Computed values

According to PW91, the (110) face of ordered Ti0.5Zr0.5C (P4/mmm) (15.9 Å film) has a work function of 3.93 eV.